Computed values

amorphous Al2O3/amorphous InGaZnO4 heterostructure, O atom (bonded to 1 Ga at 1.92 Å, 1 Zn at 2.10 Å and 2 In at 2.15 to 2.29 Å; 6.9 Å into the amorphous InGaZnO4 from the interface) in a stack; DFT-HSE06 (remark: one small model of the interface); net charge on O from ground-state IAO population analysis -0.92 e
HfO2/SiO2/Si(001), O atom (bonded to 2 Si at 1.59 to 1.65 Å with an angle of 136°; 2.7 Å from the defect's centre; 0.6 Å into the amorphous SiO2 from the SiO2/HfO2 interface nearest the channel's upper face) at an O vacancy (charge 0; 2.7 Å into the amorphous SiO2 from the SiO2/HfO2 interface nearest the channel's upper face) in a stack; DFT-HSE06 (remark: one small model of the interface); net charge on O from ground-state IAO population analysis -0.90 e
Si(001) with an overlayer of HfO2, O atom (bonded to 1 H at 0.96 Å and 3 Hf at 2.13 to 2.64 Å; bonded to the added H; 2.9 Å into the amorphous HfO2 from the interface) at interstitial H (charge +1; 2.2 Å into the amorphous HfO2 from the interface) in a stack; DFT-HSE06 (remark: one small model of the interface); net charge on O from ground-state IAO population analysis -0.78 e
amorphous HfO2/amorphous Al2O3 heterostructure, O atom (bonded to 3 Hf at 2.04 to 2.36 Å; 4.7 Å from the defect's centre; 3.3 Å into the amorphous HfO2 from the interface) at an O vacancy (charge 0; 4.1 Å into the amorphous HfO2 from the interface) in a stack; DFT-HSE06 (remark: one small model of the interface); net charge on O from ground-state IAO population analysis -0.78 e
GaN(0001)–Al2O3 interface structure, O atom (bonded to 2 Al at 1.71 to 1.73 Å with an angle of 140°; 1.5 Å into the amorphous Al2O3 from the interface at the N face (000-1) of GaN) in a stack; DFT-HSE06 (remark: one small model of the interface; the glass has partly ordered); net charge on O from ground-state IAO population analysis -0.95 e
interface model of monoclinic HfO2(001) on a-SiO2, O atom (bonded to 1 Si at 1.68 Å and 2 Hf at 2.20 to 2.23 Å; 4.1 Å from the defect's centre; at the interface) at an O vacancy with added 2 H (charge +4; 0.9 Å into the amorphous SiO2 from the interface) in a stack; DFT-HSE06 (remark: one small model of the interface; includes a wider rearrangement of the stack; atoms move off their sites; the passivant doesn't stay bonded at the defect; the defect has rebonded away from its first site); net charge on O from ground-state IAO population analysis -0.87 e
amorphous Al2O3/amorphous SiO2 heterostructure, O atom (bonded to 1 H at 0.97 Å, 1 Si at 1.74 Å and 1 Al at 1.82 Å; bonded to the added H; 1.2 Å into the amorphous SiO2 from the interface) at interstitial H (charge +1; 1.9 Å into the amorphous SiO2 from the interface) in a stack; DFT-HSE06 (remark: one small model of the interface); net charge on O from ground-state IAO population analysis -0.77 e
SiO2 on Si(001) (model 3), O atom (bonded to 1 H at 0.96 Å and 1 Si at 1.61 Å with an angle of 121°; 5.3 Å into the amorphous SiO2 from the interface) in a stack; DFT-HSE06 (remark: one small model of the interface); net charge on O from ground-state IAO population analysis -0.86 e
amorphous La2O3/amorphous SiO2 heterostructure, O atom (bonded to 2 Si at 1.63 to 1.68 Å and 1 La at 2.80 Å; 1.4 Å into the amorphous SiO2 from the interface) in a stack; DFT-HSE06 (remark: one small model of the interface); net charge on O from ground-state IAO population analysis -0.90 e
Al2O3-covered, arsenic-terminated GaAs(001), O atom (bonded to 3 Al at 1.78 to 1.93 Å; 2.6 Å into the amorphous Al2O3 from the interface) in a stack; DFT-HSE06 (remark: one small model of the interface); net charge on O from ground-state IAO population analysis -0.90 e
amorphous HfO2 on amorphous InGa3Zn2O8, O atom (bonded to 2 Ga at 1.81 to 1.88 Å and 1 Zn at 1.93 Å; 3.2 Å from the defect's centre; 5.6 Å into the amorphous InGa3Zn2O8 from the interface) at an O vacancy with added N (charge -1; 6.2 Å into the amorphous InGa3Zn2O8 from the interface) in a stack; DFT-HSE06 (remark: one small model of the interface; includes a wider rearrangement of the stack); net charge on O from ground-state IAO population analysis -0.93 e
a-SiO2/β-Ga2O3(010), O atom (bonded to 3 Ga at 1.83 to 1.93 Å; 2.2 Å into the β-Ga2O3 from the interface) in a stack; DFT-HSE06 (remark: one small model of the interface); net charge on O from ground-state IAO population analysis -0.77 e
HfO2/SiO2 bilayer on (001)-oriented Si0.75Ge0.25 epitaxially strained to the Si lattice, O atom (bonded to 1 Si at 1.61 Å and 1 Hf at 2.01 Å with an angle of 141°; 0.1 Å into the amorphous SiO2 from the SiO2/HfO2 interface nearest the channel's lower face) in a stack; DFT-HSE06 (remark: one small model of the interface; the alloy is an ordered stand-in); net charge on O from ground-state IAO population analysis -0.88 e
amorphous Al2O3/amorphous InGaZn4O7 heterostructure, O atom (bonded to 1 H at 0.96 Å, 2 Zn at 1.97 to 2.08 Å and 1 In at 2.22 Å; bonded to the added H; 2.9 Å into the amorphous InGaZn4O7 from the interface) at Al on Zn's site with added H (charge +2; 2.2 Å into the amorphous InGaZn4O7 from the interface) in a stack; DFT-HSE06 (remark: one small model of the interface; includes a wider rearrangement of the stack); net charge on O from ground-state IAO population analysis -0.97 e
SiO2 on Ge(001), O atom (bonded to 1 Si at 1.60 Å and 1 Ge at 1.76 Å with an angle of 149°; 0.4 Å into the amorphous SiO2 from the interface) in a stack; DFT-HSE06 (remark: one small model of the interface); net charge on O from ground-state IAO population analysis -0.87 e
amorphous ZrO2/amorphous SiO2 heterostructure, O atom (bonded to 4 Zr at 2.18 to 2.27 Å; 2.0 Å into the amorphous ZrO2 from the interface) in a stack; DFT-HSE06 (remark: one small model of the interface); net charge on O from ground-state IAO population analysis -0.84 e